Simulation summary

trigonal Pt3SeS3Te2 (space group P3m1, trigonal) ((0001) biaxial strain, ε_∥ = +2.4%, ε_⊥ = 0) was studied in rVV10 (remark: without LO-TO splitting), where its highest optical phonon frequency at Γ equals 268 cm-1.